Calculated properties

When the fourth intermediate in the aqueous oxidation of the Cd-Se bond of Cd(OH)(H2O)2-SeH (a cluster model of CdSe) by Br2 (3 further explicit waters, etchant at 1 mol/L, multistep oxidation; at this point: with the bond whole and a new group other than water on the metal after the oxidant has split) is calculated with ωB97M-V/SMD//B3LYP-D4, the Cd-Se Wiberg bond order (bond to the leaving group) is 0.09, the intrinsic atomic orbital charge on the central Cd is 1.50 e, the intrinsic atomic orbital charge on the leaving Se is 0.10 e and the Cd-Br Wiberg bond order (new bond) is 0.25.